According to AM05+SOC, Mo3Co3Ni2 (Pmm2) has a near-Fermi-level density of states (DOS, window half-width ≈ 0.2 eV) of 1.124 states/eV per atom, a maximum local spin moment of 1.425 μB and a largest single-atom μ_orb (magnitude) of 0.074 μB.
According to r2SCAN+rVV10, NbCo4Al3 (I4/mmm) has a near-Fermi-level density of states (DOS, window half-width ≈ 0.2 eV) of 0.281 states/eV per atom, a spin polarisation near the Fermi level of 48.70 % and a maximum local spin moment of 0.755 μB.
At the GGA-PBEsol level, SrCu2GeSb2 (P-3m1) (-2% biaxial strain in the (0001) plane) shows a near-Fermi-level density of states (DOS, window half-width ≈ 0.2 eV) of 0.120 states/eV per atom, a strain energy per atom of 6.784 meV per atom and an average in-plane stress (σxx + σyy)/2 (tensile > 0) of -2.550 GPa.
According to r²SCAN, ordered Hf1.5Ti0.5Ru (Amm2) has a near-Fermi-level density of states (DOS, window half-width ≈ 0.2 eV) of 0.925 states/eV per atom.
According to HSE, Co4PtSi5 (P4/m) has a near-Fermi-level density of states (DOS, window half-width ≈ 0.2 eV) of 0.238 states/eV per atom, a spin polarisation near the Fermi level of -26.75 % and a maximum local spin moment of 0.974 μB.
At the rev-vdW-DF2 level, TiPt2SSe5 (P3m1) (+3% isotropic strain within the (0001) plane) shows a near-Fermi-level density of states (DOS, window half-width ≈ 0.2 eV) of 0.312 states/eV per atom, a strain energy per atom of 17.02 meV per atom and an average in-plane stress (σxx + σyy)/2 (tensile > 0) of 4.353 GPa.
At the N12 level, Rb3CrS4 (I-43m) shows a near-Fermi-level density of states (DOS, window half-width ≈ 0.2 eV) of 0.564 states/eV per atom, a spin polarisation near the Fermi level of 99.97 % and a maximum local spin moment of 0.938 μB.
At the optB86b-vdW level, Ir4ZnGa3 (R-3m) shows a near-Fermi-level density of states (DOS, window half-width ≈ 0.2 eV) of 0.168 states/eV per atom.
According to GGA-PBEsol, HfTa2Ge2 (P4/mbm) (uniaxial strain ∥ [110]: +2%, transverse dimensions constant) has a near-Fermi-level density of states (DOS, window half-width ≈ 0.2 eV) of 0.291 states/eV per atom, a strain energy per atom of 6.401 meV per atom and an axial stress under uniaxial loading (tensile positive) of 5.851 GPa.
At the LDA+SOC level, WTi2Al3 (Amm2) (+2.4% uniaxial strain along [001]) shows a near-Fermi-level density of states (DOS, window half-width ≈ 0.2 eV) of 0.733 states/eV per atom.
At the r2SCAN-L level, FeCo2Ni (P4/mmm) shows a near-Fermi-level density of states (DOS, window half-width ≈ 0.2 eV) of 0.805 states/eV per atom, an average Fermi velocity of 3.702 10⁵ m/s, a spin polarisation near the Fermi level of -63.02 % and a maximum local spin moment of 2.700 μB.
At the GGA-PBEsol level, Nb5Se4 (I4/m) (uniaxial strain ∥ [100]: +1.5%, transverse dimensions constant) shows a near-Fermi-level density of states (DOS, window half-width ≈ 0.2 eV) of 0.534 states/eV per atom, a strain energy per atom of 2.291 meV per atom and an axial stress under uniaxial loading (tensile positive) of 2.710 GPa.
At the HSEsol level, Ge3SSe2Te3 (P3m1) shows a near-Fermi-level density of states (DOS, window half-width ≈ 0.2 eV) of 0.463 states/eV per atom.
According to GGA-PBEsol, OsRhPtNi (Pmmm) has a near-Fermi-level density of states (DOS, window half-width ≈ 0.2 eV) of 1.440 states/eV per atom and an average Fermi velocity of 3.153 10⁵ m/s.
According to GGA-PBEsol, RhNi3Ag2 (Amm2) has a near-Fermi-level density of states (DOS, window half-width ≈ 0.2 eV) of 1.439 states/eV per atom, a spin polarisation near the Fermi level of -61.26 % and a maximum local spin moment of 0.629 μB.
According to GGA-PBEsol, Ba2IrCuAl4 (Amm2) (+2.4% isotropic strain within the (100) plane) has a near-Fermi-level density of states (DOS, window half-width ≈ 0.2 eV) of 0.604 states/eV per atom, a strain energy per atom of 8.044 meV per atom and an average in-plane stress (σxx + σyy)/2 (tensile > 0) of 2.334 GPa.
According to OFR2, In2AlSb3 (I4/mmm) (+1.5% uniaxial strain along [110]) has a near-Fermi-level density of states (DOS, window half-width ≈ 0.2 eV) of 0.607 states/eV per atom.
According to r²SCAN, SrCoCdGa2 (P4/mmm) (fixed SrCoZnGa2 cell) (remark: doubtful: the cells may be in different spin or electronic states, so their differences needn't come from the stated change) has a near-Fermi-level density of states (DOS, window half-width ≈ 0.2 eV) of 0.295 states/eV per atom.
According to WC, Ti3AuIn2 (P4/mmm) (+1.5% isotropic strain within the (001) plane) has a near-Fermi-level density of states (DOS, window half-width ≈ 0.2 eV) of 0.932 states/eV per atom.
At the r2SCAN+D3(BJ)-ATM+SOC level, Ru3Mo4 (I4/mmm) (on the lattice of W3Mo4) shows a near-Fermi-level density of states (DOS, window half-width ≈ 0.2 eV) of 1.159 states/eV per atom.
According to HSE03, AuGe4BiSb4 (P2) (at 3 GPa) has a near-Fermi-level density of states (DOS, window half-width ≈ 0.2 eV) of 0.397 states/eV per atom.
According to GGA-PBEsol, Ru6CoNi3 (P4mm) (fixed Fe6CoNi3 cell) has a near-Fermi-level density of states (DOS, window half-width ≈ 0.2 eV) of 1.110 states/eV per atom, a spin polarisation near the Fermi level of -2.07 % and a maximum local spin moment of 0.582 μB.
At the WC level, MgCrRh2 (P4/mmm) shows a near-Fermi-level density of states (DOS, window half-width ≈ 0.2 eV) of 0.981 states/eV per atom, an average Fermi velocity of 1.892 10⁵ m/s, a spin polarisation near the Fermi level of 75.62 % and a maximum local spin moment of 2.062 μB.
At the rev-vdW-DF2 level, SrGe2P2 (R-3m) (+0.75% uniaxial strain along [0001]) shows a near-Fermi-level density of states (DOS, window half-width ≈ 0.2 eV) of 0.051 states/eV per atom, a strain energy per atom of 0.199 meV per atom and an axial stress under uniaxial loading (tensile positive) of 0.455 GPa.
According to GGA-PBEsol, NbMo6 (R-3m) (+1.2% biaxial strain in the (0001) plane) has a near-Fermi-level density of states (DOS, window half-width ≈ 0.2 eV) of 0.530 states/eV per atom, a strain energy per atom of 5.128 meV per atom and an average in-plane stress (σxx + σyy)/2 (tensile > 0) of 4.716 GPa.
At the GGA-PBEsol level, Cd3Sn2SeTe4 (Imm2) (fixed Pb3Sn2SeTe4 cell) shows a near-Fermi-level density of states (DOS, window half-width ≈ 0.2 eV) of 0.243 states/eV per atom.
At the TASK level, Sr2HfRhO6 (Fm-3m) (at 10 GPa) shows a near-Fermi-level density of states (DOS, window half-width ≈ 0.2 eV) of 0.495 states/eV per atom.
At the r2SCAN+rVV10 level, Fr2PtF5 (P4/mmm) shows a near-Fermi-level density of states (DOS, window half-width ≈ 0.2 eV) of 0.062 states/eV per atom.
At the r²SCAN level, CoPt2Cu2Al (Fmm2) (at 6 GPa) (remark: doubtful: the cells may be in different spin or electronic states, so their differences needn't come from the stated change) shows a near-Fermi-level density of states (DOS, window half-width ≈ 0.2 eV) of 0.611 states/eV per atom, a spin polarisation near the Fermi level of -13.96 % and a maximum local spin moment of 1.806 μB.
According to rev-vdW-DF2, Mo2TiS6 (P-31m) has a near-Fermi-level density of states (DOS, window half-width ≈ 0.2 eV) of 0.503 states/eV per atom.
At the GGA-PBEsol level, La4Ru4AlGa (C2) shows a near-Fermi-level density of states (DOS, window half-width ≈ 0.2 eV) of 0.596 states/eV per atom.
According to vdW-DF-C09, Co4NiCu5 (P3m1) has a near-Fermi-level density of states (DOS, window half-width ≈ 0.2 eV) of 0.818 states/eV per atom, a spin polarisation near the Fermi level of -57.56 % and a maximum local spin moment of 1.573 μB.